First-principles data

We ran r2SCAN+rVV10 with HSE06 band edges on Fm-3m Cu(110) on I23 Bi12GeO20(110) (remark: this method failed a lab check: a barrier's change between two metals on one substrate) and found that its electron barrier is 0.89 eV.
When a TiC (100) contact to 1L BiOCl is calculated with r2SCAN+rVV10 with HSE06 band edges (remark: this method failed a lab check: a barrier's change between two contacts, against spectra), the electron barrier is -0.204 eV.